When missing O atom near the interface of amorphous Al2O3 with amorphous InGa3Zn2O8 (in the amorphous Al2O3, 2.0 Å away from interface 1) is calculated with r²SCAN (remark: one site in one model; one charge is only metastable; includes a wider rearrangement of the stack; an unsure charge correction; a lower structure may be missing; the same calculation in HSE06 missed its lab check), the Et − Ev (+2/+1), a-InGa3Zn2O8 is 3.15 eV and the Et − Ev (+2/0), a-InGa3Zn2O8 is 2.41 eV.

When tungsten substituting for gallium near the interface of amorphous HfO2 on amorphous InGa3Zn2O8 (in the amorphous InGa3Zn2O8, 1.5 Å away from interface 1) is calculated with HSE (remark: one site in one model; one charge is only metastable; the glass itself may hold the carrier; this method missed its lab check), the Et − Ev (+1/0), a-InGa3Zn2O8 is 3.81 eV.